Computed values

amorphous HfO2 with 6.7 F per nm², reaction F* + HfCl4 → Cl* + HfFCl3 at a full inhibitor layer of aniline (bound by aniline → aniline*; 3.3 per nm²), less one molecule per cell,, 1.19 nm² cell, gas at 10 Pa | transition-state theory on rev-vdW-DF2//r²SCAN+rVV10 (remark: not checked against measurements; one patch of a glass that a learned potential made; the slab has a lower form; with estimated vibrations) | log10 of the net rate per site in s⁻¹, ignoring competing reactions (150 °C) 4.2 | log10 of the net rate per site in s⁻¹, ignoring competing reactions (250 °C) 4.1 | log10 of the net rate per site in s⁻¹, ignoring competing reactions (350 °C) 4.1